{"formula": "Hg3ZnSe4", "sg": "I-42m", "case": "(100) surface, 12.0 Å film", "xc": "r²SCAN", "average nearest-neighbour interatomic distance [Å]": 2.484, "film thickness t from the outermost nuclear positions [Å]": 12.45, "minimum interatomic distance [Å]": 2.370}